{"compound": "Ga2PdBa2", "space_group": "C2/m", "method": "PET-MAD-S 1.6 (machine-learned potential)", "min. optical phonon freq. at Γ (imag. as negative) [1/cm]": 48.36}
{"compound": "V6SiC3", "space_group": "P21/m", "system": "In substituting for Si, 1 in 4", "method": "r²SCAN", "a [Å]": 8.690, "b [Å]": 2.893, "c-axis lattice parameter [Å]": 9.138, "avg. dopant–NN distance (8 neighbors) [Å]": 2.749, "lattice volume change on a per-atom basis [%]": 3.533}
{"compound": "Au3Rh2Y3(10-10) slab", "space_group": "P-62m", "system": "film thickness 18.5 Å", "method": "MACE-MPA-0 (machine-learned potential)", "surface energy σ [J m⁻²]": 1.33}
{"compound": "Cd3Zn5S5Se3", "space_group": "Cm", "system": "neutral Cd-on-Zn antisite (site 3 of 5), 32-atom cell", "method": "r²SCAN", "calculated largest Eg near the Fermi energy [eV]": 1.699, "calculated HOMO-LUMO energy gap ΔEHL [eV]": 1.699}
{"compound": "ReTe2", "space_group": "P-1", "system": "sheet, 2 layers", "method": "r²SCAN+rVV10+SOC", "IP [eV]": 4.63}
{"compound": "ZnAu2Pd9", "space_group": "P4/mmm", "system": "Pt-for-Pd substitution (site 2 of 4), substituted fraction x = 1/36", "method": "PET-MAD-S 1.6 (machine-learned potential)", "substitution energy E_sub [eV]": 0.06}
{"compound": "ScTeSe", "space_group": "Cmcm", "system": "P substituting for Te, 12.5% P", "method": "HSE", "density of electronic states g(E) within roughly 0.4 eV on either side of the Fermi level [states/eV per atom]": 0.113}
{"compound": "ordered MgSe0.5Te0.5", "space_group": "P4/mmm", "system": "Sb-for-Te substitution, substituted fraction x = 1/8", "method": "HSE", "calculated largest Eg near the Fermi energy [eV]": 0.994, "calculated HOMO-LUMO energy gap ΔEHL [eV]": 0.000}